We ran DFT-r2SCAN on an O atom (bonded to 1 In and 2 Ga; 3.71 Å from the defect) at interstitial H (charge -1; as H on metal; nearest metals In at 1.7 Å, In at 3.0 Å, Ga at 3.2 Å, In at 3.3 Å and Zn at 3.6 Å) in low-density non-crystalline InGaZnO4 (mass density 4.75 g/cm³) (remark: not checked against measurements; a learned potential made the glass; usually not the lowest form at this charge; without the cell's charged background, about 0.2 eV higher per unit of positive charge; with the core hole its sign may differ) and found that its initial-state O 1s binding energy relative to the average for oxygen in the defect-free film is 0.38 eV and its change in the atom's initial-state O 1s binding energy on introducing the defect is 0.05 eV.